Calculated properties

Q: What does r²SCAN give for chalcopyrite As$_{2}$BeGe?
A: The ρ is 4.86 g/cc, the energy relative to the most stable decomposition products is -66 meV per atom and the cohesive energy of the solid is 3.60 eV/atom.

Q: What does r2SCAN+rVV10 give for Nb$_{2}$O$_{8}$RbTa [Cmc2$_{1}$, No. 36]?
A: The ρ is 5.19 g/cc, the energy relative to the most stable decomposition products is 18 meV per atom and the cohesive energy of the solid is 6.72 eV/atom.

Task: estimate the r²SCAN result for AuLaPb$_{3}$ [I4mm, No. 107].
Answer: ρ 10.54 g/cc, energy relative to the most stable decomposition products 240 meV per atom, cohesive energy of the solid 3.45 eV/atom and Fermi-level density of states 0.36 per eV per atom

Task: estimate the HSE result for O$_{12}$Sm$_{6}$W [R$\bar{3}$, No. 148].
Answer: ρ 7.72 g/cc and energy relative to the most stable decomposition products -10 meV per atom

Task: estimate the r²SCAN result for MgS$_{2}$Zr [P6$_{3}$/mmc, No. 194].
Answer: ρ 4.21 g/cc, energy relative to the most stable decomposition products 75 meV per atom and cohesive energy of the solid 5.02 eV/atom

Q: What does r²SCAN give for Be$_{2}$Mg$_{4}$N$_{6}$Sr$_{3}$ [C2/m, No. 12]?
A: The ρ is 3.93 g/cc, the energy relative to the most stable decomposition products is 163 meV per atom and the cohesive energy of the solid is 4.06 eV/atom.

Q: What does r²SCAN give for Pt$_{5}$SiZr [P4/mmm, No. 123]?
A: The ρ is 16.32 g/cc, the cohesive energy of the solid is 6.55 eV/atom and the Fermi-level density of states is 0.177 per eV per atom.

Task: estimate the r²SCAN result for T′-CuLa$_{2}$O$_{4}$.
Answer: ρ 6.69 g/cc, energy relative to the most stable decomposition products -7 meV per atom and cohesive energy of the solid 6.18 eV/atom
In experiments on CuLa2O4 (Cmce), the density is 7.03 g/cm³ (single crystal, annealed in N2).

Q: What does r²SCAN give for MoSi2-type Al$_{2}$Fe [I4/mmm, No. 139]?
A: The ρ is 4.82 g/cc, the energy relative to the most stable decomposition products is -22 meV per atom, the cohesive energy of the solid is 4.22 eV/atom and the Fermi-level density of states is 0.01 per eV per atom.

Task: estimate the r²SCAN result for CuMgO4Sb [Imma].
Answer: ρ 5.53 g/cc, energy relative to the most stable decomposition products 147 meV per atom and cohesive energy of the solid 4.45 eV/atom

Q: What does r²SCAN give for Co$_{2}$Ir$_{5}$Zn [P$\bar{6}$m2, No. 187]?
A: The ρ is 17.65 g/cc, the energy relative to the most stable decomposition products is 47 meV per atom, the cohesive energy of the solid is 5.83 eV/atom and the Fermi-level density of states is 0.67 per eV per atom.

Task: estimate the r²SCAN result for Ni$_{4}$Pd$_{4}$W$_{3}$ [Immm, No. 71].
Answer: ρ 13.62 g/cc, cohesive energy of the solid 5.37 eV/atom and Fermi-level density of states 0.618 per eV per atom

Task: estimate the r²SCAN result for C$_{4}$NTi$_{4}$W [R$\bar{3}$m, No. 166].
Answer: ρ 7.24 g/cc, energy relative to the most stable decomposition products 51 meV per atom, cohesive energy of the solid 7.19 eV/atom and Fermi-level density of states 0.33 per eV per atom

Task: estimate the r2SCAN+rVV10 result for BaO$_{4}$Zn$_{3}$ [I$\bar{4}$2m, No. 121].
Answer: ρ 6.08 g/cc, energy relative to the most stable decomposition products 120 meV per atom and cohesive energy of the solid 4.20 eV/atom

Task: estimate the r²SCAN result for LaMoO$_{24}$Y$_{12}$Zr$_{2}$ [R$\bar{3}$, No. 148].
Answer: ρ 5.26 g/cc, energy relative to the most stable decomposition products 142 meV per atom and cohesive energy of the solid 7.08 eV/atom

Q: What does r²SCAN give for AuMg$_{2}$Pt [P4/mmm, No. 123]?
A: The ρ is 11.13 g/cc, the energy relative to the most stable decomposition products is 20 meV per atom, the cohesive energy of the solid is 3.87 eV/atom and the Fermi-level density of states is 0.26 per eV per atom.

Q: What does r²SCAN give for CaPt$_{3}$Sc$_{2}$ [P4/mmm, No. 123]?
A: The ρ is 10.52 g/cc, the energy relative to the most stable decomposition products is -3 meV per atom, the cohesive energy of the solid is 5.75 eV/atom and the Fermi-level density of states is 0.50 per eV per atom.

Task: estimate the r2SCAN+rVV10 result for As$_{2}$Te$_{3}$ [R$\bar{3}$c, No. 167] (NSP calculation).
Answer: ρ 6.01 g/cc and cohesive energy of the solid 2.71 eV/atom
In experiments on As2Te3 (C2/m), the cohesive energy is 2.64 eV per atom (heats of formation). In experiments on As2Te3 (monoclinic, C2/m), the density is 6.25 g/cm³.

Task: estimate the r²SCAN result for MnFe2B [Pnma].
Answer: ρ 7.14 g/cc, energy relative to the most stable decomposition products 51 meV per atom, cohesive energy of the solid 4.87 eV/atom and Fermi-level density of states 0.34 per eV per atom

Q: What does r²SCAN give for Cu$_{3}$O$_{6}$Sr$_{2}$Ta [P6$_{3}$/mcm, No. 193]?
A: The ρ is 5.56 g/cc, the energy relative to the most stable decomposition products is 51 meV per atom and the cohesive energy of the solid is 5.55 eV/atom.

Q: What does r2SCAN+rVV10 give for Tl2MoO4 [C2]?
A: The ρ is 7.25 g/cc, the energy relative to the most stable decomposition products is -75 meV per atom and the cohesive energy of the solid is 4.84 eV/atom.

Task: estimate the r²SCAN result for Ta3Ni7Te2 [P-4m2].
Answer: ρ 10.22 g/cc, energy relative to the most stable decomposition products 100 meV per atom, cohesive energy of the solid 5.35 eV/atom and Fermi-level density of states 0.33 per eV per atom

Q: What does r²SCAN give for AlMn$_{3}$Si$_{2}$Ti$_{3}$ [P$\bar{6}$2m, No. 189]?
A: The ρ is 4.93 g/cc, the energy relative to the most stable decomposition products is 29 meV per atom, the cohesive energy of the solid is 4.61 eV/atom and the Fermi-level density of states is 0.33 per eV per atom.

Q: What does r²SCAN give for Ge$_{2}$Lu$_{2}$O$_{7}$ [C2/m, No. 12]?
A: The ρ is 6.76 g/cc, the energy relative to the most stable decomposition products is 28 meV per atom and the cohesive energy of the solid is 6.11 eV/atom.

Task: estimate the r²SCAN result for spinel CaS$_{4}$Y$_{2}$.
Answer: ρ 3.04 g/cc, energy relative to the most stable decomposition products 42 meV per atom and cohesive energy of the solid 5.54 eV/atom
In the lab, CaS4Y2 (Yb3S4 type, Pnma) shows a density of 3.48 g/cm³ (low-temperature modification, X-ray).

Task: estimate the r²SCAN result for Zr4InC2 [P63/mmc].
Answer: ρ 6.66 g/cc, energy relative to the most stable decomposition products 18 meV per atom, cohesive energy of the solid 6.55 eV/atom and Fermi-level density of states 0.33 per eV per atom

Task: estimate the r²SCAN result for Mo$_{3}$O$_{14}$Sb$_{2}$ [P$\bar{1}$, No. 2].
Answer: ρ 4.70 g/cc, energy relative to the most stable decomposition products 40 meV per atom and cohesive energy of the solid 5.04 eV/atom

Q: What does r2SCAN+rVV10 give for Bi$_{2}$O$_{8}$SSi [I$\bar{4}$, No. 82]?
A: The ρ is 7.11 g/cc, the energy relative to the most stable decomposition products is 99 meV per atom and the cohesive energy of the solid is 4.81 eV/atom.

Task: estimate the GGA-PBEsol result for ordered OsSiTe$_{0.5}$Se$_{0.5}$ [P2$_{1}$, No. 4].
Answer: ρ 10.23 g/cc and energy relative to the most stable decomposition products 146 meV per atom

Task: estimate the r²SCAN result for Ba$_{8}$HfIr$_{4}$O$_{24}$Ta$_{3}$ [Pm$\bar{3}$m, No. 221].
Answer: ρ 9.18 g/cc, energy relative to the most stable decomposition products 19 meV per atom, cohesive energy of the solid 6.27 eV/atom and Fermi-level density of states 0.17 per eV per atom

Task: estimate the r²SCAN result for Cd$_{2}$MgO$_{3}$ [P$\bar{3}$m1, No. 164].
Answer: ρ 6.96 g/cc, energy relative to the most stable decomposition products 55 meV per atom and cohesive energy of the solid 3.84 eV/atom

Task: estimate the r2SCAN+rVV10 result for O$_{5}$SbV [P2$_{1}$/c, No. 14].
Answer: ρ 5.57 g/cc, energy relative to the most stable decomposition products 31 meV per atom and cohesive energy of the solid 5.12 eV/atom